DFT results

| Compound | Symmetry | Case | Theory | Remark | Smallest-magnitude principal value of the ⁷³Ge hyperfine tensor [MHz] | Principal HFCC A(⁷³Ge), intermediate in magnitude [MHz] | Germanium-73 hyperfine interaction along the principal axis of strongest coupling [MHz] |
|---|---|---|---|---|---|---|---|
| rutile GeO2 | P42/mnm | Y on Ge's site, charge +1, spin 1, about C2v symmetry, nucleus: Ge with 6 O at 1.88 to 1.92 Å, 4.3 Å from the atom with the most spin, mean of 4 alike | HSE | the isotropic part lacks core polarization | 0.50 | 0.67 | 0.68 |
| diamond-cubic Ge | - | Au_Ge, at the measured lattice, charge -2, spin 1/2, about Cs symmetry, nucleus: Ge with 4 Ge at 2.45 to 2.46 Å, 4.05 Å from the atom with the most spin, mean of 2 alike | HSE | sensitive to the k-mesh; the isotropic part lacks core polarization | -8.99 | -9.24 | -14.8 |